Computed values

We ran harmonic transition-state theory on optB88-vdW//rev-vdW-DF2 on the elementary step CCHCH2O* + * → CCHCHO* + H* on Pt(111) (remark: the same calculation in rev-vdW-DF2 missed its lab check on barriers) and found that its log10 of the forward rate constant in s⁻¹ at 200 °C is 8.9, its log10 of the forward rate constant in s⁻¹ at 300 °C is 9.6, its log10 of the forward rate constant in s⁻¹ at 400 °C is 10.1 and its log10(k_rev/s⁻¹) at 300 °C, per site at unit coverages is 3.4.
When a surface As atom (bonded to 3 In, and to In of the adsorbate; 0.3 Å below the adsorbate-free surface's top heavy atom) beside the adsorbed product of the step InMe3 → InMe2* + Me* on bare InAs (110) substrate (coverage = 0.64/nm2) is calculated with HSE06 ΔSCF on r2SCAN+rVV10 geometries (remark: its lab check passed, but had no case like this; its calibration, in a metal, may not carry over; the product may have lower forms), the As 3d5/2 binding energy (referenced to the vacuum level of the adsorbate-free surface, calibrated to one measured line) is 45.53 eV.
When C on O's site in hexagonal La2O3 (space group P-3m1) (net spin 1 μB at charge +1 and 2 μB at charge 0, in a metastable form at charge 0) is calculated with DD-r2SCAN (remark: one charge is never the lowest (negative U); the host also self-traps holes; such values missed their lab check), the emission FWHM at 0 K for hole capture in charge state 0 is 0.44 eV.
We ran r2SCAN on an O atom (bonded to 4 Ga; 2.56 Å from the defect) at interstitial H (charge +1; as a hydroxyl; nearest metals Ga at 2.3 Å, Ga at 2.5 Å, Ga at 2.6 Å, In at 2.8 Å and In at 2.9 Å) in a-InGaO (In:Ga = 1:2) (remark: such values missed their lab check; a learned potential made the glass) and found that its ¹⁷O quadrupolar coupling constant C_Q is 2.46 MHz and its electric field gradient asymmetry parameter is 0.59.
When the band of the antisymmetric C-H stretch of CH3 bonded to C (4 modes per cell) at the reacting site after the step O-SiMe3* + AlMe2(OiPr) → O-AlMe(OiPr)* + SiMe4 (earlier: SiMe3(NMe2) binds at O-H and loses NMe2 as HNMe2) on hydroxylated (101) face of α-cristobalite SiO2 with 4.9 OH nm⁻² present as single silanols (1.6 nm² surface cell) is calculated with rev-vdW-DF2 (remark: not checked against measurements; the product may have lower forms), the absolute IR intensity A per cell (E-field perpendicular to the surface) is 22 km/mol.
When interstitial Fe in ferroelectric LiNbO3 (space group R3c) is calculated with HSE06 (remark: a lower state may be missing; a less sure level; may be too deep; less sure for a partly filled d or f shell; the host's gap is unsure; the guest may have taken a host atom's site; this method missed its lab check), the (0/+) thermodynamic transition level above the valence band edge is 4.72 eV and the (0/+) thermodynamic transition level below the conduction band edge is 0.41 eV.
When TiO2:B,F (rutile, 1 B_Ti + 1 F_O in 16 f.u.) (lowest-energy arrangement identified, zero stress, space group P1, ideal rutile cell setting with a ≤ b) is calculated with PBEsol (remark: the same calculation in PBEsol on the r2SCAN+rVV10 structure missed its lab check; the rutile cell can't hold a distortion that may lower it), the high-frequency dielectric constant along a is 6.64, the high-frequency dielectric constant along b is 6.69 and the electronic (ion-clamped) permittivity along c is 7.93.
We ran r2SCAN+rVV10 on the band of the antisymmetric Zn-O stretch of O bonded to two Zn and Zr (one mode per cell) at the reacting site before the step O-ZrCl3* + H2O → O-ZrCl2(OH)* + HCl (earlier: ZrCl4 binds at O-H and loses Cl as HCl) on a-InGaZnO4 (6.9 OH/nm²) (1.2 nm² surface cell) (remark: such values missed their lab check in r2SCAN+rVV10; one small patch, and a learned potential made the glass; other bonds also changed, which the equation doesn't show; less sure, as it couples to atoms that were held) and found that its vibrational frequency in the harmonic approximation is 446 1/cm and its ω_harm (D in place of H) is 445 1/cm.
When outward hopping of atomic fluorine at Si-terminated tetragonal MoSi2(112) (least tightly bound of 8 adsorbed F per cell (9.7 per nm²), returning to its most stable surface site from its most stable site up to 2.15 Å below, with the others kept on the surface) is calculated with BEEF-vdW + harmonic transition-state theory on rescaled rev-vdW-DF2 geometries and vibrations (remark: not checked against measurements; a whole plane shifted sideways, so it may depend on the slab's size; a lower route may have been missed; rough, as the saddle is mainly a motion of other atoms), the log10 k (k in s⁻¹) at 200 °C is 6.4, the log10 k (k in s⁻¹) at 300 °C is 7.5 and the log10 k (k in s⁻¹) at 400 °C is 8.3.
When an ordered monolayer of the thiol C12H26S (R-SH → RS* + ½ H2, R = dodecyl) on bare CoSi2(111), ending in a Si-Co-Si trilayer (3.28 molecules per nm², 2 per cell) is calculated with BEEF-vdW on rev-vdW-DF2 geometries (remark: this kind of calculation missed its lab check; such changes were mostly too negative), the work-function modification Δϕ due to the coating is -1.50 eV.
When an O atom (bonded to 3 In; 3.52 Å from the defect) at interstitial H (charge -1; as H on metal; nearest metals In at 1.8 Å, Zn at 2.1 Å, Ga at 2.7 Å, Zn at 3.1 Å and Ga at 3.5 Å) in amorphous indium gallium zinc oxide with an atomic ratio of In:Ga:Zn = 3:2:1 is calculated with LAK on r2SCAN geometries (remark: such values missed their lab check; a learned potential made the glass; usually not the lowest form at this charge), the ¹⁷O quadrupolar coupling constant C_Q is 5.72 MHz.
We ran HSE06 on the sulfur–platinum complex (S_{Si}–Pt_{Si}) in silicon (Si) (charge -1, spin 1/2, about Cs symmetry, nucleus: Si with 3 Si at 2.34 to 2.52 Å, 1 S at 2.66 Å and 1 Pt at 2.79 Å, 2.79 Å from the atom with the most spin) (remark: this charge is never the stable one) and found that its net unpaired spin inside the atomic Voronoi polyhedron is 0.004 electrons, its PAW-sphere s spin population of the atom is -0.002 electrons, its p contribution to the site's PAW-sphere spin magnetisation is -0.003 electrons and its Nd↑ − Nd↓ in the atom's PAW sphere is 0.001 electrons.
When gaseous Mo(CH3N(CH3)NH)I3 is calculated with ωB97X-D3(BJ), the permanent electric dipole moment (μ) is 6.97 D.
When the reaction Al(N(CH3)2)3I* → Al(N(CH3)2)3* + I* on Al/Cu-terminated θ-CuAl2(101) is calculated with harmonic transition-state theory on r2SCAN+rVV10//rev-vdW-DF2 (remark: the same calculation in rev-vdW-DF2 missed its lab check on barriers), the log10 of the forward rate constant in s⁻¹ at 200 °C is 6.7, the log10 of the forward rate constant in s⁻¹ at 300 °C is 7.8, the log10 of the forward rate constant in s⁻¹ at 400 °C is 8.7 and the log10(k_rev/s⁻¹) at 300 °C, per site at unit coverages is 1.6.
When a Ga atom (bonded to 4 O; 2.29 Å from the defect) at an O vacancy (charge +2; the missing O was bonded to 3 Ga; nearest metals Ga at 2.1 Å, Ga at 2.3 Å, Ga at 2.7 Å, Ga at 2.7 Å and Ga at 3.8 Å) in a-InGaO (In:Ga = 1:5) is calculated with r2SCAN (remark: not checked against measurements; a learned potential made the glass; without the cell's charged background, about 0.2 eV higher per unit of positive charge; with the core hole its sign may differ), the ΔEB(Ga 1s, initial state) with respect to the pristine-film Ga average is 0.54 eV and the initial-state Ga 1s core-level binding energy shift relative to the same atom in the defect-free structure is 0.40 eV.
We ran r2SCAN on an In atom (with a share of the trapped electrons; neighbours O at 2.12, 2.37, 2.39, 2.40 and 2.50 Å; nearest metal Zn at 2.70 Å; 2.66 Å from the defect) at interstitial H (charge -1; as a hydroxyl; nearest metals Zn at 2.5 Å, Zn at 2.5 Å, In at 2.7 Å, Ga at 2.7 Å and Zn at 3.2 Å) in amorphous indium gallium zinc oxide with an atomic ratio of In:Ga:Zn = 2:1:3 (remark: not checked against measurements; a learned potential made the glass; it may ionize in a larger cell; metals trap two of the electrons, and in HSE06 such forms are almost never as stable as charge +1; without the cell's charged background, about 0.2 eV higher per unit of positive charge; with the core hole its sign may differ) and found that its ΔEB(In 1s, initial state) with respect to the pristine-film In average is 0.14 eV and its initial-state In 1s core-level binding energy shift relative to the same atom in the defect-free structure is 0.32 eV.
We ran r2SCAN-D4//ωB97X-D3(BJ) on the reactant complex of the gas-phase insertion MoOCl4 + SiHCl → MoO(SiHCl2)Cl3 (singlet) (remark: not checked against measurements) and found that its relative enthalpy ΔH at 298 K (isolated reactants taken as zero) is -93.8 kJ mol⁻¹.
When the band of the symmetric Hf-N stretch of N bonded to two C and Hf (mixed with the rock of CH3 bonded to N; symmetric N-C stretch of CH3 bonded to N; one mode per cell) at the reacting site after the step Hf(NMe2)4 → Hf(NMe2)3* + NMe2* on clean Ge(100)-p(2×2) with buckled dimers (1.3 nm² surface cell) is calculated with rev-vdW-DF2 (remark: not checked against measurements; the product may have lower forms), the absolute IR intensity A per cell (E-field perpendicular to the surface) is 4.9 km/mol.
We ran r2SCAN on an O atom (bonded to 1 Ga and 3 Zn; 3.07 Å from the defect) at an O vacancy holding two H (charge +2; as one H on metal and a hydroxyl; the missing O was bonded to 2 Ga and 2 Zn; nearest metals Ga at 1.7 Å, Ga at 2.3 Å, Zn at 2.4 Å, Zn at 2.5 Å and Ga at 3.5 Å) in amorphous Ga-Zn oxide (Ga:Zn = 2:1) (remark: not checked against measurements; a learned potential made the glass; without the cell's charged background, about 0.2 eV higher per unit of positive charge; with the core hole its sign may differ) and found that its ΔEB(O 1s, initial state) with respect to the pristine-film O average is 0.28 eV and its initial-state O 1s core-level binding energy shift relative to the same atom in the defect-free structure is 0.15 eV.
When the hydrogen–vacancy complex (H_{i}–V_{N}) in c-boron nitride (charge +2, C3v symmetry, local vibrational mode: the only one) is calculated with r2SCAN (remark: the H fills the vacancy; may lie within the host's longitudinal optical band), the vibrational frequency in the harmonic approximation is 1331 1/cm and the harmonic mode frequency ω (96-site supercell, Brillouin zone sampled at one point) is 1361 1/cm.
When the product complex of the gas-phase protolysis Ni(acac)2 + HI → Ni(acac)I + Hacac (triplet; Hacac: acetylacetone (enol), acac: acetylacetonate) is calculated with ωB97X-D3(BJ), the Ni–O separation for the bond that undergoes scission in the reaction is 2.03 angstrom, the Mayer bond order (MBO) of the Ni–O bond cleaved during the reaction is 0.32, the H–I separation for the bond that undergoes scission in the reaction is 4.96 angstrom, the Mayer bond order (MBO) of the H–I bond cleaved during the reaction is 0.00, the Ni–I separation for the bond created by the reaction is 2.50 angstrom and the Ni-I MBO (bond formed on reaction) is 0.94.
We ran harmonic transition-state theory on optB88-vdW//rev-vdW-DF2 on the reaction Ir(CH2CHCHCH2)(Cp)* → Ir(Cp)* + CH2CHCHCH2* on Ir(211) precovered with 5.5 H per nm² (1.82 nm² cell) (remark: the same calculation in rev-vdW-DF2 missed its lab check on clean surfaces' barriers; may be too fast, as any rise to the separated fragments isn't counted) and found that its log10 of the forward rate constant in s⁻¹ at 200 °C is 11.2, its log10 of the forward rate constant in s⁻¹ at 300 °C is 11.6, its log10 of the forward rate constant in s⁻¹ at 400 °C is 11.8 and its log10(reaction probability per collision from the gas) at 300 °C, site blocking by the layer ignored is 0.0.
When hafnium on a lattice site (Hf_{Al}) in aluminum (Al) (space group Fm-3m, No. 225) is calculated with RPBE on r2SCAN geometries (remark: not checked against measurements), the E_sol(Hf) vs. bulk Hf is -0.77 eV.
We ran harmonic transition-state theory on optB88-vdW//rev-vdW-DF2 on the reaction NiCp(NO)* → Ni(cyclo[CCHCHCHCH])(NO)* + H* on Ni/Si-terminated NiSi(111) precovered with 5.2 Cl per nm² (supercell area of 1.16 nm²) (remark: the same calculation in rev-vdW-DF2 missed its lab check on clean surfaces' barriers; the barrier may be too high, as the path starts above the reactants' lowest state; the layer rearranges into a higher form than its reference, and a lower one may exist; the search may have missed a lower arrangement of the layer; may be too fast, as any rise to the separated fragments isn't counted) and found that its log10(reaction probability per collision from the gas) at 300 °C, site blocking by the layer ignored is -9.0.